DFT-r2SCAN gives ScGa2 [P6/mmm] an average DOS within approximately ±0.4 eV of the Fermi level of 0.371 states/eV per atom. AM05 gives rhombohedral ZrTaC<sub>2</sub> [R-3m, No. 166] (1 + 1 superlattice) an average DOS within approximately ±0.4 eV of the Fermi level of 0.279 states/eV per atom. DFT (LDA) predicts that tetragonal TaTiSi [P4/mbm, No. 127] (1 + 1 superlattice) has an average DOS within approximately ±0.4 eV of the Fermi level of 0.634 states/eV per atom. HISS predicts that hexagonal TaZn<sub>3</sub> [P-6m2, No. 187] has an average DOS within approximately ±0.4 eV of the Fermi level of 0.356 states/eV per atom. DFT-r2SCAN predicts that cubic Y<sub>3</sub>ZnN [Pm-3m, No. 221] has an average DOS within approximately ±0.4 eV of the Fermi level of 0.722 states/eV per atom. DFT (LDA) gives tetragonal CaRu<sub>2</sub>SiGe [I4mm, No. 107] an average DOS within approximately ±0.4 eV of the Fermi level of 0.464 states/eV per atom. MGGAC predicts that rhombohedral NbWB<sub>4</sub> [R-3m, No. 166] (2 + 2 superlattice) has an average DOS within approximately ±0.4 eV of the Fermi level of 0.245 states/eV per atom. DFT-PBEsol predicts that Ti3Pb [Pm-3n] has an average DOS within approximately ±0.4 eV of the Fermi level of 1.473 states/eV per atom, a spin polarisation near the Fermi level of 2.22 %, a highest phonon frequency at q = 0 for the cell used in the calculation of 308.8 cm-1 and a maximum local spin moment of 0.129 μ_B. MS1 gives orthorhombic TiVB<sub>2</sub> [Pmc2<sub>1</sub>, No. 26] (1 + 1 superlattice) an average DOS within approximately ±0.4 eV of the Fermi level of 0.414 states/eV per atom. optPBE-vdW gives ZnCoPd6 [P-3m1] (2 + 2 superlattice) an average DOS within approximately ±0.4 eV of the Fermi level of 1.144 states/eV per atom, a spin polarisation near the Fermi level of -36.83 % and a maximum local spin moment of 1.981 μ_B. HSEsol+SOC predicts that monoclinic Nb<sub>2</sub>S<sub>3</sub> [P2<sub>1</sub>/m, No. 11] (remark: doubtful: the cell's symmetry or starting geometry may have kept it from a lower structure) has an average DOS within approximately ±0.4 eV of the Fermi level of 0.344 states/eV per atom. DFT-r2SCAN predicts that tetragonal ordered ScHf<sub>0.5</sub>Zr<sub>0.5</sub>N<sub>2</sub> [P4/mmm, No. 123] (1 + 1 superlattice) has an average DOS within approximately ±0.4 eV of the Fermi level of 0.213 states/eV per atom. DFT-PBEsol predicts that monoclinic MnFe<sub>3</sub>Co<sub>3</sub>Pt [Pm, No. 6] (2 + 2 superlattice) has an average DOS within approximately ±0.4 eV of the Fermi level of 1.057 states/eV per atom, a spin polarisation near the Fermi level of -34.09 % and a maximum local spin moment of 2.875 μ_B. rVV10 gives Zr2MoWSe8 [Pm] (2 + 2 superlattice) an average DOS within approximately ±0.4 eV of the Fermi level of 0.604 states/eV per atom. DFT-PBEsol gives monoclinic IrRhCo<sub>8</sub> [P2/m, No. 10] (1 + 1 superlattice) an average DOS within approximately ±0.4 eV of the Fermi level of 1.361 states/eV per atom, a spin polarisation near the Fermi level of -30.82 % and a maximum local spin moment of 1.667 μ_B. DFT-PBEsol gives orthorhombic Cu<sub>2</sub>GeSTe<sub>2</sub> [Imm2, No. 44] an average DOS within approximately ±0.4 eV of the Fermi level of 0.311 states/eV per atom.